Computed values

Task: estimate the r2SCAN meta-GGA result for orthorhombic Sr2Pd4Sn3 intermetallic [Cmce].
Answer: plasma frequency 3.71 eV, rms Fermi velocity 5.05 ×10⁵ m/s, resistivity times mean free path 19.6 ×10⁻¹⁶ Ω m², lowest plasma frequency 3.62 eV, highest plasma frequency 3.82 eV and resistivity times mean free path along best axis 18.3 ×10⁻¹⁶ Ω m²

Q: What does r2SCAN meta-GGA give for CaYIn2 [Fm-3m]?
A: The plasma frequency is 4.94 eV, the rms Fermi velocity is 7.42 ×10⁵ m/s and the resistivity times mean free path is 15.5 ×10⁻¹⁶ Ω m².

Task: estimate the r2SCAN meta-GGA result for orthorhombic strontium carbide SrC8 [Fddd].
Answer: plasma frequency 4.85 eV, rms Fermi velocity 7.42 ×10⁵ m/s, resistivity times mean free path 16.6 ×10⁻¹⁶ Ω m², lowest plasma frequency 1.72 eV, highest plasma frequency 5.87 eV and resistivity times mean free path along best axis 11.7 ×10⁻¹⁶ Ω m²

Q: What does r²SCAN+U+rVV10 give for trigonal cesium barium manganese iodide CsBaMn2I8 [P-3]?
A: The plasma frequency is 0.78 eV, the rms Fermi velocity is 1.31 ×10⁵ m/s, the resistivity times mean free path is 118 ×10⁻¹⁶ Ω m², the lowest plasma frequency is 0.26 eV, the highest plasma frequency is 0.93 eV and the resistivity times mean free path along best axis is 82.2 ×10⁻¹⁶ Ω m².

Task: estimate the r2SCAN meta-GGA result for tetragonal Sr2In4Ga3Al intermetallic [P-4m2].
Answer: plasma frequency 3.74 eV, rms Fermi velocity 8.36 ×10⁵ m/s, resistivity times mean free path 31.6 ×10⁻¹⁶ Ω m², lowest plasma frequency 2.39 eV, highest plasma frequency 4.25 eV and resistivity times mean free path along best axis 25.0 ×10⁻¹⁶ Ω m²

Task: estimate the r2SCAN meta-GGA result for rhombohedral YSc2HfRh4 intermetallic [R-3m].
Answer: plasma frequency 4.75 eV, rms Fermi velocity 4.98 ×10⁵ m/s, resistivity times mean free path 11.8 ×10⁻¹⁶ Ω m², lowest plasma frequency 4.63 eV, highest plasma frequency 4.82 eV and resistivity times mean free path along best axis 11.5 ×10⁻¹⁶ Ω m²

Task: estimate the r²SCAN+rVV10 result for rhombohedral Ba2NiCu2 intermetallic [R-3m].
Answer: plasma frequency 3.00 eV, rms Fermi velocity 2.80 ×10⁵ m/s, resistivity times mean free path 19.1 ×10⁻¹⁶ Ω m², lowest plasma frequency 2.52 eV, highest plasma frequency 3.21 eV and resistivity times mean free path along best axis 16.9 ×10⁻¹⁶ Ω m²

Task: estimate the r²SCAN+rVV10 result for BiAs [Fm-3m].
Answer: plasma frequency 1.04 eV, rms Fermi velocity 5.73 ×10⁵ m/s and resistivity times mean free path 298 ×10⁻¹⁶ Ω m²

Q: What does r2SCAN meta-GGA give for orthorhombic PdAgAu14 intermetallic [Amm2]?
A: The plasma frequency is 6.97 eV, the rms Fermi velocity is 11.1 ×10⁵ m/s, the resistivity times mean free path is 11.8 ×10⁻¹⁶ Ω m², the lowest plasma frequency is 6.65 eV, the highest plasma frequency is 7.26 eV and the resistivity times mean free path along best axis is 11.0 ×10⁻¹⁶ Ω m².

Task: estimate the r2SCAN meta-GGA result for Ca5Pt [C2/m].
Answer: plasma frequency 2.96 eV, rms Fermi velocity 4.26 ×10⁵ m/s, resistivity times mean free path 26.1 ×10⁻¹⁶ Ω m², lowest plasma frequency 2.54 eV, highest plasma frequency 3.35 eV and resistivity times mean free path along best axis 22.1 ×10⁻¹⁶ Ω m²

Q: What does r2SCAN meta-GGA give for monoclinic Sc8IrSn2 intermetallic [C2/m]?
A: The plasma frequency is 1.36 eV, the rms Fermi velocity is 1.57 ×10⁵ m/s, the resistivity times mean free path is 44.8 ×10⁻¹⁶ Ω m², the lowest plasma frequency is 1.21 eV, the highest plasma frequency is 1.55 eV and the resistivity times mean free path along best axis is 35.6 ×10⁻¹⁶ Ω m².

Task: estimate the r2SCAN meta-GGA result for rhombohedral ScMg2Co9 intermetallic [R-3m].
Answer: plasma frequency 4.21 eV, rms Fermi velocity 3.58 ×10⁵ m/s, resistivity times mean free path 13.3 ×10⁻¹⁶ Ω m², lowest plasma frequency 3.86 eV, highest plasma frequency 4.38 eV and resistivity times mean free path along best axis 11.9 ×10⁻¹⁶ Ω m²

Q: What does r2SCAN meta-GGA give for Sr3RhN3 [P63/m]?
A: The plasma frequency is 1.60 eV, the rms Fermi velocity is 2.02 ×10⁵ m/s, the resistivity times mean free path is 43.8 ×10⁻¹⁶ Ω m², the lowest plasma frequency is 0.74 eV, the highest plasma frequency is 2.57 eV and the resistivity times mean free path along best axis is 17.7 ×10⁻¹⁶ Ω m².

Task: estimate the r2SCAN meta-GGA result for tetragonal ordered Hf1.5Ti0.5Zn [P4mm].
Answer: plasma frequency 3.89 eV, rms Fermi velocity 3.76 ×10⁵ m/s, resistivity times mean free path 13.2 ×10⁻¹⁶ Ω m², lowest plasma frequency 2.79 eV, highest plasma frequency 4.34 eV and resistivity times mean free path along best axis 10.8 ×10⁻¹⁶ Ω m²

Task: estimate the r2SCAN meta-GGA result for orthorhombic cerium neptunium nitride Ce2NpN4 [Pbam].
Answer: plasma frequency 0.65 eV, rms Fermi velocity 0.78 ×10⁵ m/s, resistivity times mean free path 108 ×10⁻¹⁶ Ω m², lowest plasma frequency 0.60 eV, highest plasma frequency 0.70 eV and resistivity times mean free path along best axis 77.5 ×10⁻¹⁶ Ω m²

Q: What does r2SCAN meta-GGA give for orthorhombic TaCuGaAl intermetallic [Pmmm]?
A: The plasma frequency is 5.11 eV, the rms Fermi velocity is 8.04 ×10⁵ m/s, the resistivity times mean free path is 16.4 ×10⁻¹⁶ Ω m², the lowest plasma frequency is 4.94 eV, the highest plasma frequency is 5.30 eV and the resistivity times mean free path along best axis is 15.6 ×10⁻¹⁶ Ω m².

Q: What does r2SCAN meta-GGA give for tetragonal magnesium iron arsenide MgFeAs [P4/nmm]?
A: The plasma frequency is 0.50 eV, the rms Fermi velocity is 2.70 ×10⁵ m/s, the resistivity times mean free path is 573 ×10⁻¹⁶ Ω m², the lowest plasma frequency is 0.01 eV, the highest plasma frequency is 0.62 eV and the resistivity times mean free path along best axis is 382 ×10⁻¹⁶ Ω m².

Q: What does r2SCAN meta-GGA give for monoclinic ordered Mg0.2Zn0.8Ga [C2/m]?
A: The plasma frequency is 5.36 eV, the rms Fermi velocity is 9.09 ×10⁵ m/s, the resistivity times mean free path is 16.6 ×10⁻¹⁶ Ω m², the lowest plasma frequency is 4.60 eV, the highest plasma frequency is 5.79 eV and the resistivity times mean free path along best axis is 14.6 ×10⁻¹⁶ Ω m².

Task: estimate the r2SCAN meta-GGA result for monoclinic NiPd8Ag2 intermetallic [C2/m].
Answer: plasma frequency 4.31 eV, rms Fermi velocity 3.61 ×10⁵ m/s, resistivity times mean free path 13.1 ×10⁻¹⁶ Ω m², lowest plasma frequency 4.09 eV, highest plasma frequency 4.44 eV and resistivity times mean free path along best axis 12.0 ×10⁻¹⁶ Ω m²

Q: What does r2SCAN meta-GGA give for monoclinic CaAuInAl intermetallic [C2/m]?
A: The plasma frequency is 4.41 eV, the rms Fermi velocity is 7.21 ×10⁵ m/s, the resistivity times mean free path is 19.8 ×10⁻¹⁶ Ω m², the lowest plasma frequency is 3.94 eV, the highest plasma frequency is 5.13 eV and the resistivity times mean free path along best axis is 15.4 ×10⁻¹⁶ Ω m².

Q: What does r2SCAN meta-GGA give for ZrNi2B2 [I4/mmm]?
A: The plasma frequency is 4.81 eV, the rms Fermi velocity is 4.05 ×10⁵ m/s, the resistivity times mean free path is 9.96 ×10⁻¹⁶ Ω m², the lowest plasma frequency is 3.83 eV, the highest plasma frequency is 6.33 eV and the resistivity times mean free path along best axis is 6.54 ×10⁻¹⁶ Ω m².

Q: What does r2SCAN meta-GGA give for tetragonal HfTiZnIn intermetallic [P4mm]?
A: The plasma frequency is 3.77 eV, the rms Fermi velocity is 4.51 ×10⁵ m/s, the resistivity times mean free path is 16.8 ×10⁻¹⁶ Ω m², the lowest plasma frequency is 2.64 eV, the highest plasma frequency is 4.23 eV and the resistivity times mean free path along best axis is 13.8 ×10⁻¹⁶ Ω m².

Q: What does r2SCAN meta-GGA give for Hf5C4O [C2/m]?
A: The plasma frequency is 5.05 eV, the rms Fermi velocity is 7.54 ×10⁵ m/s, the resistivity times mean free path is 15.0 ×10⁻¹⁶ Ω m², the lowest plasma frequency is 4.40 eV, the highest plasma frequency is 5.56 eV and the resistivity times mean free path along best axis is 12.3 ×10⁻¹⁶ Ω m².

Task: estimate the r2SCAN meta-GGA result for Ag2CuAlS4 [I-4].
Answer: plasma frequency 2.49 eV, rms Fermi velocity 2.29 ×10⁵ m/s, resistivity times mean free path 21.1 ×10⁻¹⁶ Ω m², lowest plasma frequency 2.39 eV, highest plasma frequency 2.54 eV and resistivity times mean free path along best axis 19.6 ×10⁻¹⁶ Ω m²

Task: estimate the r2SCAN meta-GGA result for Ni4ZnSn [C2/m].
Answer: plasma frequency 5.12 eV, rms Fermi velocity 4.48 ×10⁵ m/s, resistivity times mean free path 8.98 ×10⁻¹⁶ Ω m², lowest plasma frequency 4.54 eV, highest plasma frequency 5.71 eV and resistivity times mean free path along best axis 7.39 ×10⁻¹⁶ Ω m²

Task: estimate the r2SCAN meta-GGA result for Pd7Cu [Fm-3m].
Answer: plasma frequency 6.33 eV, rms Fermi velocity 4.33 ×10⁵ m/s, resistivity times mean free path 6.57 ×10⁻¹⁶ Ω m² and spin polarisation of current -5 %

Q: What does r2SCAN meta-GGA give for MgZrCuZn [F-43m]?
A: The plasma frequency is 5.09 eV, the rms Fermi velocity is 6.52 ×10⁵ m/s and the resistivity times mean free path is 12.5 ×10⁻¹⁶ Ω m².

Task: estimate the r2SCAN meta-GGA result for monoclinic neodymium cobalt boride NdCo2B2 [P21/c].
Answer: plasma frequency 2.11 eV, rms Fermi velocity 2.22 ×10⁵ m/s, resistivity times mean free path 26.4 ×10⁻¹⁶ Ω m², lowest plasma frequency 1.39 eV, highest plasma frequency 2.54 eV and resistivity times mean free path along best axis 20.4 ×10⁻¹⁶ Ω m²

Q: What does r2SCAN meta-GGA give for orthorhombic CaPd5Au7 intermetallic [Imm2]?
A: The plasma frequency is 4.42 eV, the rms Fermi velocity is 5.76 ×10⁵ m/s, the resistivity times mean free path is 15.9 ×10⁻¹⁶ Ω m², the lowest plasma frequency is 4.22 eV, the highest plasma frequency is 4.57 eV and the resistivity times mean free path along best axis is 14.4 ×10⁻¹⁶ Ω m².

Q: What does r2SCAN meta-GGA give for full-Heusler Ni2NbSn?
A: The plasma frequency is 4.44 eV, the rms Fermi velocity is 4.65 ×10⁵ m/s and the resistivity times mean free path is 11.9 ×10⁻¹⁶ Ω m².

Task: estimate the r2SCAN meta-GGA result for monoclinic Ce4TiO4Se4 [C2/m].
Answer: plasma frequency 0.46 eV, rms Fermi velocity 0.45 ×10⁵ m/s, resistivity times mean free path 145 ×10⁻¹⁶ Ω m², lowest plasma frequency 0.24 eV, highest plasma frequency 0.67 eV and resistivity times mean free path along best axis 90.4 ×10⁻¹⁶ Ω m²

Q: What does r2SCAN meta-GGA give for monoclinic barium platinum antimonide BaPt2Sb2 [P21/m]?
A: The plasma frequency is 4.03 eV, the rms Fermi velocity is 5.44 ×10⁵ m/s, the resistivity times mean free path is 17.8 ×10⁻¹⁶ Ω m², the lowest plasma frequency is 2.44 eV, the highest plasma frequency is 4.73 eV and the resistivity times mean free path along best axis is 13.2 ×10⁻¹⁶ Ω m².